V_O near the a-Al2O3/a-InGaZnO4 interface (2.4 Å into the amorphous InGaZnO4 from interface 1, total charge 0, reaction: the O vacancy + H2 → 2 H on its cations) was studied in HSE06 (remark: one path at one site in one model; not checked against measurements), where its energy of the transition state relative to the neutral site alone and H2 in the gas equals 1.15 eV and its energy of the final state relative to the neutral site alone and H2 in the gas equals -0.35 eV. Within r²SCAN, V_O near the a-HfO2/a-In2O3 interface (6.5 Å into the amorphous In2O3 from interface 1, total charge 0, reaction: the O vacancy + H2 → 2 H on its cations) (remark: one path at one site in one model; more than one step, with one saddle converged; not checked against measurements) is found to have an energy of the transition state relative to the neutral site alone and H2 in the gas of 1.18 eV. Within r²SCAN+rVV10, an O vacancy near the interface of amorphous HfO2 on amorphous SiO2 (0.3 Å into the amorphous HfO2 from interface 1, total charge 0, reaction: the O vacancy + H2 → 2 H on its cations) (remark: one path at one site in one model; the H2 is bound to the site; not checked against measurements) is found to have an energy of the transition state relative to the neutral site alone and H2 in the gas of 0.61 eV and an energy of the final state relative to the neutral site alone and H2 in the gas of -0.76 eV. Within HISS, an unbroken, regular In-O bond in the vicinity of the a-SiO2-on-a-InGaZnO4 interface (model no. 2) (0.4 Å into the amorphous SiO2 from interface 1, total charge 0, reaction: among the atoms of In-O + H2, a step that breaks H-H and forms In-H and O-H) (remark: one path at one site in one model; a more direct path may be much lower; not checked against measurements) is found to have an energy of the transition state relative to the neutral site alone and H2 in the gas of 1.82 eV.